Computed values

1. tetragonal Ba4BiOP (No. 107), Sb on the Bi site (Sb_Bi), 1 in 5: r2SCAN+D3(BJ)-ATM substitutional energy -0.29 eV
2. FePdPt4, (101)-cut slab, about 11 Å thick, with Ni for the outermost Pt: DFT-HSE06 calculated band gap 0.00 eV
3. triclinic Cd5Se5TeZn (No. 1), S on the Se site (S_Se) (site 2 of 5), 1 in 10: vdW-DF3-opt1 (remark: doubtful: it includes the strain energy of another functional's geometry) substitutional energy -0.25 eV
4. triclinic Fe4Ni7Pd (No. 2): DFT-PBEsol polycrystalline longitudinal elastic wave velocity vl 5.989 km/s, vt (polycrystal) 3.113 km/s, Debye temperature from elastic constants 465.2 K
5. Zn3SeTe2 (P63mc), (10-10) surface, 3.6 Å film: DFT-r2SCAN surface energy per unit area 0.25 J m⁻²
6. InTe-II, Al on the In site (Al_In), 1 in 16: HSE12s DOS near EF (about ±0.4 eV) 0.395 states/eV per atom
7. wollastonite-type CaGeO3, Ag on the Ca site (Ag_Ca) (site 3 of 3), 1 in 6: DD-RSH-CAM calculated HOMO-LUMO gap 4.509 eV, total spin moment ms of the cell 1 μB, largest local spin magnetic moment μ_spin 0.608 μB
8. orthorhombic B2Fe3Ni (No. 42): optB86b-vdW DOS near EF (about ±0.4 eV) 0.800 states/eV per atom, electron spin polarization in an energy window around EF -23.93 %, largest local spin magnetic moment μ_spin 1.971 μB